Computed values

| crystal | space group | case | functional | remark | result |
|---|---|---|---|---|---|
| Si | Fd-3m | Ag on Si's site at the 30° Shockley partial, Burgers vector 1/6⟨112⟩, line along ⟨110⟩, glide plane (111), core structure: glide set, with its core atoms paired along the line, one defect per 15.4 Å of line | HSE06 on r2SCAN geometries | the same calculation in r2SCAN missed its lab check | segregation energy from the bulk (charge state 0) to the dislocation core (charge state -1), Fermi level at mid-gap, sign chosen so that positive means attraction 1.41 eV; dislocation binding energy of the defect with charge +1, positive if attractive 1.42 eV; dislocation binding energy of the defect with charge 0, positive if attractive 1.36 eV; dislocation binding energy of the defect with charge -1, positive if attractive 1.62 eV |
| SiC | F-43m | As on Si's site at the Si core of the 90° Shockley partial, Burgers vector 1/6⟨112⟩, line along ⟨110⟩, glide plane (111), core structure: glide set, with the double-period reconstruction, one defect per 12.3 Å of line | r2SCAN meta-GGA | this method missed its lab check in Si | dislocation binding energy of the defect with charge +1, positive if attractive 0.91 eV |
| GaAs | F-43m | interstitial Li at the As core of the Lomer edge dislocation, Burgers vector 1/2⟨110⟩, line along ⟨110⟩, glide plane (001), core structure: 5/7 ring, one defect per 16.0 Å of line | dielectric-dependent r2SCAN hybrid on r2SCAN geometries | the same calculation in r2SCAN missed its lab check in Si; may be much too strong, as the cell's other dislocations add to the shear; only the best place tried, as it's hardly bound or is repelled; includes the potential of a charged line, which depends on the cell; the crystal between the cell's cores is strongly sheared | dislocation binding energy of the defect with charge +1, positive if attractive -0.02 eV |
| indium(III) phosphide | F-43m | copper interstitial at the In-core 30-degree Shockley partial, Burgers vector 1/6⟨112⟩, line along ⟨110⟩, glide plane (111), core structure: glide set, with its core atoms paired along the line, one defect per 16.7 Å of line | HSE06 on r2SCAN geometries | the same calculation in r2SCAN missed its lab check in Si; includes the potential of a charged line, which depends on the cell | segregation energy to the dislocation with EF at VBM + 0.83 eV, sign chosen so that positive means attraction 0.41 eV; segregation energy to the dislocation with EF at VBM + 1.33 eV, sign chosen so that positive means attraction 0.41 eV |
| aluminium nitride | P63mc | Cr substituting for Al at a mixed (a+c) threading dislocation, b = 1/3⟨11-23⟩, line direction [0001], slip plane (1-100), lowest-energy core found, one defect every 10.0 Å along the line | r2SCAN meta-GGA | this method missed its lab check in Si; may not be converged with the cell's size | dislocation binding energy of the defect with charge 0, positive if attractive 1.78 eV; dislocation binding energy of the defect with charge +1, positive if attractive 1.04 eV; dislocation binding energy of the defect with charge -1, positive if attractive 2.13 eV |